{"compound": "an isolated pair of neutral N and Pt atoms", "system": "lowest electronic state found, head-on collision, by centre-of-mass energy", "method": "scalar-relativistic CCSD(T)", "remark": "not checked against measurements; lacks spin-orbit coupling, which matters here", "closest-approach distance at 1 eV [Å]": 1.361, "closest-approach distance at 3 eV [Å]": 1.316, "closest-approach distance at 10 eV [Å]": 1.214, "closest-approach distance at 30 eV [Å]": 1.064, "closest-approach distance at 100 eV [Å]": 0.861}
{"compound": "an isolated pair of neutral Pd and Ta atoms", "system": "lowest electronic state found, head-on collision, by centre-of-mass energy", "method": "scalar-relativistic ωB97M-V", "remark": "not checked against measurements; lacks spin-orbit coupling, which matters here", "closest-approach distance at 1 eV [Å]": 1.857, "closest-approach distance at 3 eV [Å]": 1.767, "closest-approach distance at 10 eV [Å]": 1.605, "closest-approach distance at 30 eV [Å]": 1.411, "closest-approach distance at 100 eV [Å]": 1.171}
{"compound": "Ca–Ca pair (neutral atoms, isolated)", "system": "lowest electronic state found, head-on collision, by centre-of-mass energy", "method": "scalar-relativistic LDA", "remark": "not checked against measurements", "closest-approach distance at 1 eV [Å]": 2.609, "closest-approach distance at 3 eV [Å]": 2.016, "closest-approach distance at 10 eV [Å]": 1.618, "closest-approach distance at 30 eV [Å]": 1.302, "closest-approach distance at 100 eV [Å]": 0.964, "closest-approach distance at 300 eV [Å]": 0.721}
{"compound": "O–O pair (neutral atoms, isolated)", "system": "lowest electronic state found, head-on collision, by centre-of-mass energy", "method": "scalar-relativistic Hartree-Fock", "remark": "not checked against measurements", "closest-approach distance at 3000 eV [Å]": 0.1376}
{"compound": "tungsten–thallium neutral-atom pair in isolation", "system": "lowest electronic state found, head-on collision, by centre-of-mass energy", "method": "scalar-relativistic Hartree-Fock", "remark": "not checked against measurements", "closest-approach distance at 300 eV [Å]": 1.030, "closest-approach distance at 1000 eV [Å]": 0.783, "closest-approach distance at 3000 eV [Å]": 0.590}
{"compound": "nickel–technetium neutral-atom pair in isolation", "system": "lowest electronic state found, head-on collision, by centre-of-mass energy", "method": "scalar-relativistic PBE0", "remark": "not checked against measurements", "closest-approach distance at 1000 eV [Å]": 0.602, "closest-approach distance at 3000 eV [Å]": 0.4265}
{"compound": "copper–yttrium neutral-atom pair in isolation", "system": "lowest electronic state found, head-on collision, by centre-of-mass energy", "method": "scalar-relativistic LDA", "remark": "not checked against measurements", "closest-approach distance at 1000 eV [Å]": 0.601, "closest-approach distance at 3000 eV [Å]": 0.4195}
{"compound": "silver–antimony neutral-atom pair in isolation", "system": "lowest electronic state found, head-on collision, by centre-of-mass energy", "method": "scalar-relativistic CCSD(T)", "remark": "not checked against measurements", "closest-approach distance at 1 eV [Å]": 2.034, "closest-approach distance at 3 eV [Å]": 1.921, "closest-approach distance at 10 eV [Å]": 1.723, "closest-approach distance at 30 eV [Å]": 1.496, "closest-approach distance at 100 eV [Å]": 1.230, "closest-approach distance at 300 eV [Å]": 0.979}
{"compound": "sulfur–rhenium neutral-atom pair in isolation", "system": "lowest electronic state found, head-on collision, by centre-of-mass energy", "method": "scalar-relativistic MP2", "remark": "not checked against measurements", "closest-approach distance at 300 eV [Å]": 0.818, "closest-approach distance at 1000 eV [Å]": 0.583, "closest-approach distance at 3000 eV [Å]": 0.4121}
{"compound": "helium–barium neutral-atom pair in isolation", "system": "lowest electronic state found, head-on collision, by centre-of-mass energy", "method": "scalar-relativistic Hartree-Fock", "remark": "not checked against measurements", "closest-approach distance at 1000 eV [Å]": 0.2956, "closest-approach distance at 3000 eV [Å]": 0.1716}
{"compound": "selenium–zirconium neutral-atom pair in isolation", "system": "lowest electronic state found, head-on collision, by centre-of-mass energy", "method": "scalar-relativistic MP2", "remark": "not checked against measurements", "closest-approach distance at 3000 eV [Å]": 0.4446}
{"compound": "fluorine–calcium neutral-atom pair in isolation", "system": "lowest electronic state found, head-on collision, by centre-of-mass energy", "method": "scalar-relativistic r2SCAN", "remark": "not checked against measurements", "closest-approach distance at 1 eV [Å]": 1.371, "closest-approach distance at 3 eV [Å]": 1.322, "closest-approach distance at 10 eV [Å]": 1.199, "closest-approach distance at 30 eV [Å]": 1.001, "closest-approach distance at 100 eV [Å]": 0.765, "closest-approach distance at 300 eV [Å]": 0.574}
{"compound": "nitrogen–antimony neutral-atom pair in isolation", "system": "lowest electronic state found, head-on collision, by centre-of-mass energy", "method": "scalar-relativistic CCSD(T)", "remark": "not checked against measurements", "closest-approach distance at 1000 eV [Å]": 0.4528, "closest-approach distance at 3000 eV [Å]": 0.2891}
{"compound": "rhodium–lutetium neutral-atom pair in isolation", "system": "lowest electronic state found, head-on collision, by centre-of-mass energy", "method": "scalar-relativistic LDA", "remark": "not checked against measurements", "closest-approach distance at 1 eV [Å]": 1.624, "closest-approach distance at 3 eV [Å]": 1.586, "closest-approach distance at 10 eV [Å]": 1.495, "closest-approach distance at 30 eV [Å]": 1.349, "closest-approach distance at 100 eV [Å]": 1.137, "closest-approach distance at 300 eV [Å]": 0.929}
{"compound": "bromine–lead neutral-atom pair in isolation", "system": "lowest electronic state found, head-on collision, by centre-of-mass energy", "method": "scalar-relativistic CCSD(T)", "remark": "not checked against measurements; lacks spin-orbit coupling, which matters here", "closest-approach distance at 1 eV [Å]": 1.997, "closest-approach distance at 3 eV [Å]": 1.914, "closest-approach distance at 10 eV [Å]": 1.740, "closest-approach distance at 30 eV [Å]": 1.509, "closest-approach distance at 100 eV [Å]": 1.217}
{"compound": "iodine–xenon neutral-atom pair in isolation", "system": "lowest electronic state found, head-on collision, by centre-of-mass energy", "method": "scalar-relativistic r2SCAN", "remark": "not checked against measurements", "closest-approach distance at 1 eV [Å]": 2.669, "closest-approach distance at 3 eV [Å]": 2.394, "closest-approach distance at 10 eV [Å]": 2.049, "closest-approach distance at 30 eV [Å]": 1.713, "closest-approach distance at 100 eV [Å]": 1.344, "closest-approach distance at 300 eV [Å]": 1.036}
{"compound": "sulfur–palladium neutral-atom pair in isolation", "system": "lowest electronic state found, head-on collision, by centre-of-mass energy", "method": "scalar-relativistic CCSD(T)", "remark": "not checked against measurements", "closest-approach distance at 1 eV [Å]": 1.657, "closest-approach distance at 3 eV [Å]": 1.586, "closest-approach distance at 10 eV [Å]": 1.439, "closest-approach distance at 30 eV [Å]": 1.244, "closest-approach distance at 100 eV [Å]": 1.004, "closest-approach distance at 300 eV [Å]": 0.790}
{"compound": "lithium–thallium neutral-atom pair in isolation", "system": "lowest electronic state found, head-on collision, by centre-of-mass energy", "method": "scalar-relativistic PBE0", "remark": "not checked against measurements", "closest-approach distance at 300 eV [Å]": 0.560, "closest-approach distance at 1000 eV [Å]": 0.3641, "closest-approach distance at 3000 eV [Å]": 0.2269}
{"compound": "phosphorus–germanium neutral-atom pair in isolation", "system": "lowest electronic state found, head-on collision, by centre-of-mass energy", "method": "scalar-relativistic PBE0", "remark": "not checked against measurements", "closest-approach distance at 1 eV [Å]": 1.617, "closest-approach distance at 3 eV [Å]": 1.551, "closest-approach distance at 10 eV [Å]": 1.409, "closest-approach distance at 30 eV [Å]": 1.204, "closest-approach distance at 100 eV [Å]": 0.927, "closest-approach distance at 300 eV [Å]": 0.702}
{"compound": "arsenic–thallium neutral-atom pair in isolation", "system": "lowest electronic state found, head-on collision, by centre-of-mass energy", "method": "scalar-relativistic r2SCAN", "remark": "not checked against measurements; lacks spin-orbit coupling, which matters here", "closest-approach distance at 1 eV [Å]": 2.014, "closest-approach distance at 3 eV [Å]": 1.884, "closest-approach distance at 10 eV [Å]": 1.669, "closest-approach distance at 30 eV [Å]": 1.438, "closest-approach distance at 100 eV [Å]": 1.172}
{"compound": "copper–technetium neutral-atom pair in isolation", "system": "lowest electronic state found, head-on collision, by centre-of-mass energy", "method": "scalar-relativistic r2SCAN", "remark": "not checked against measurements", "closest-approach distance at 1000 eV [Å]": 0.606, "closest-approach distance at 3000 eV [Å]": 0.4309}
{"compound": "scandium–antimony neutral-atom pair in isolation", "system": "lowest electronic state found, head-on collision, by centre-of-mass energy", "method": "scalar-relativistic MP2", "remark": "not checked against measurements", "closest-approach distance at 1000 eV [Å]": 0.607, "closest-approach distance at 3000 eV [Å]": 0.418}
{"compound": "carbon–xenon neutral-atom pair in isolation", "system": "lowest electronic state found, head-on collision, by centre-of-mass energy", "method": "scalar-relativistic PBE0", "remark": "not checked against measurements", "closest-approach distance at 1 eV [Å]": 1.872, "closest-approach distance at 3 eV [Å]": 1.683, "closest-approach distance at 10 eV [Å]": 1.438, "closest-approach distance at 30 eV [Å]": 1.199, "closest-approach distance at 100 eV [Å]": 0.919, "closest-approach distance at 300 eV [Å]": 0.662}
{"compound": "argon–selenium neutral-atom pair in isolation", "system": "lowest electronic state found, head-on collision, by centre-of-mass energy", "method": "scalar-relativistic LDA", "remark": "not checked against measurements", "closest-approach distance at 1000 eV [Å]": 0.526, "closest-approach distance at 3000 eV [Å]": 0.3529}
{"compound": "chlorine–nickel neutral-atom pair in isolation", "system": "lowest electronic state found, head-on collision, by centre-of-mass energy", "method": "scalar-relativistic ωB97M-V", "remark": "not checked against measurements", "closest-approach distance at 1 eV [Å]": 1.537, "closest-approach distance at 3 eV [Å]": 1.474, "closest-approach distance at 10 eV [Å]": 1.332, "closest-approach distance at 30 eV [Å]": 1.135, "closest-approach distance at 100 eV [Å]": 0.885, "closest-approach distance at 300 eV [Å]": 0.687}
{"compound": "sodium–mercury neutral-atom pair in isolation", "system": "lowest electronic state found, head-on collision, by centre-of-mass energy", "method": "scalar-relativistic r2SCAN", "remark": "not checked against measurements", "closest-approach distance at 1 eV [Å]": 2.239, "closest-approach distance at 3 eV [Å]": 1.953, "closest-approach distance at 10 eV [Å]": 1.616, "closest-approach distance at 30 eV [Å]": 1.325, "closest-approach distance at 100 eV [Å]": 1.032, "closest-approach distance at 300 eV [Å]": 0.779}
{"compound": "Sr–Sr pair (neutral atoms, isolated)", "system": "lowest electronic state found, head-on collision, by centre-of-mass energy", "method": "scalar-relativistic MP2", "remark": "not checked against measurements", "closest-approach distance at 1 eV [Å]": 3.270, "closest-approach distance at 3 eV [Å]": 2.649, "closest-approach distance at 10 eV [Å]": 1.964, "closest-approach distance at 30 eV [Å]": 1.572, "closest-approach distance at 100 eV [Å]": 1.205, "closest-approach distance at 300 eV [Å]": 0.907}
{"compound": "an isolated pair of neutral Zn and Y atoms", "system": "lowest electronic state found, head-on collision, by centre-of-mass energy", "method": "scalar-relativistic CCSD(T)", "remark": "not checked against measurements; less sure, as one determinant describes the pair poorly", "closest-approach distance at 1 eV [Å]": 2.359, "closest-approach distance at 10 eV [Å]": 1.673}
{"compound": "vanadium–iodine neutral-atom pair in isolation", "system": "lowest electronic state found, head-on collision, by centre-of-mass energy", "method": "scalar-relativistic ωB97M-V", "remark": "not checked against measurements", "closest-approach distance at 1000 eV [Å]": 0.615, "closest-approach distance at 3000 eV [Å]": 0.4331}
{"compound": "niobium–barium neutral-atom pair in isolation", "system": "lowest electronic state found, head-on collision, by centre-of-mass energy", "method": "scalar-relativistic r2SCAN", "remark": "not checked against measurements", "closest-approach distance at 1 eV [Å]": 2.105, "closest-approach distance at 3 eV [Å]": 1.983, "closest-approach distance at 10 eV [Å]": 1.772, "closest-approach distance at 30 eV [Å]": 1.536, "closest-approach distance at 100 eV [Å]": 1.247, "closest-approach distance at 300 eV [Å]": 0.975}
{"compound": "arsenic–bromine neutral-atom pair in isolation", "system": "lowest electronic state found, head-on collision, by centre-of-mass energy", "method": "scalar-relativistic MP2", "remark": "not checked against measurements", "closest-approach distance at 1 eV [Å]": 1.797, "closest-approach distance at 3 eV [Å]": 1.718, "closest-approach distance at 10 eV [Å]": 1.558, "closest-approach distance at 30 eV [Å]": 1.346, "closest-approach distance at 100 eV [Å]": 1.069, "closest-approach distance at 300 eV [Å]": 0.824}
{"compound": "rubidium–indium neutral-atom pair in isolation", "system": "lowest electronic state found, head-on collision, by centre-of-mass energy", "method": "scalar-relativistic LDA", "remark": "not checked against measurements", "closest-approach distance at 1 eV [Å]": 2.402, "closest-approach distance at 3 eV [Å]": 2.151, "closest-approach distance at 10 eV [Å]": 1.819, "closest-approach distance at 30 eV [Å]": 1.509, "closest-approach distance at 100 eV [Å]": 1.185, "closest-approach distance at 300 eV [Å]": 0.926}